{"formula": "Ag2Al2S3Te", "sg": "C2", "case": "As substituting for S (site 1 of 2), 1 in 12", "xc": "DFT-r2SCAN", "remark": "doubtful", "net spin magnetic moment per cell [μB]": 0.333, "largest atomic spin magnetic moment [μB]": 0.089}
{"formula": "Cs2Cd2OSe2 (010)", "sg": "C2/m", "case": "film 8.7 angstroms in thickness", "xc": "HISS+SOC", "calculated bandgap [eV]": 2.8}
{"formula": "Fe5Al2Si", "sg": "Fmmm", "xc": "PBEsol+DMFT", "largest lasting magnetic moment of any d shell in the paramagnetic regime [μB]": 2.053, "largest equal-time local magnetic moment of any d shell [μB]": 2.418}
{"formula": "Sc4SnC2Se", "sg": "P-6m2", "case": "neutral antisite Se on the Sn sublattice (Se_Sn), 32-atom simulation cell, with respect to the elemental phases", "xc": "PET-OMat-S (machine-learned potential)", "defect formation enthalpy ΔHf [eV]": -0.7}
{"formula": "BaMg2Bi2", "sg": "I4/mmm", "xc": "DFT-r2SCAN", "lattice constant a [angstrom]": 4.651, "unit-cell edge length c [angstrom]": 15.08}
{"formula": "TiVC", "sg": "I-4m2", "xc": "WC", "density of electronic states g(E) within roughly 0.2 eV on either side of the Fermi level [states/eV per atom]": 0.578}
{"formula": "Mg2B (010)", "sg": "C2/m", "case": "film 9.4 angstroms in thickness", "xc": "DFT-PBEsol", "γ_surf [J m⁻²]": 1.3}
{"formula": "ordered Mg0.5Zn0.5Pd", "sg": "P4/mmm", "case": "neutral Mg monovacancy (V_Mg), supercell size: 32 atoms", "xc": "DFT-r2SCAN", "density of electronic states g(E) within roughly 0.4 eV on either side of the Fermi level [states/eV per atom]": 0.249}
{"formula": "hcp Ca", "sg": "P63/mmc", "case": "(0001) surface, 9.6 Å film", "xc": "DFT-r2SCAN", "average nearest-neighbor distance ⟨dNN⟩ [angstrom]": 3.897, "separation of the film's two opposite outermost atomic planes [angstrom]": 6.333, "shortest interatomic distance [angstrom]": 3.897}
{"formula": "NbW4CN4", "sg": "P3m1", "case": "B at the N position (B_N) (site 2 of 4), substituted fraction x = 1/16", "xc": "DFT-r2SCAN", "density of electronic states g(E) within roughly 0.4 eV on either side of the Fermi level [states/eV per atom]": 0.358}
{"formula": "SrIrSi", "sg": "P4/nmm", "xc": "MACE-MPA-0 (machine-learned potential)", "remark": "doubtful: it relaxed to a cell whose proportions differ from the given one's by over 8%", "formation energy from the elements [eV per atom]": -0.7}
{"formula": "BaScAuSe3", "sg": "P21/m", "case": "neutral Ba vacancy, 24-atom cell, from the pure elements", "xc": "DFT-HSE06", "remark": "doubtful: it includes the strain energy of another functional's geometry", "defect formation enthalpy ΔHf [eV]": 5.5}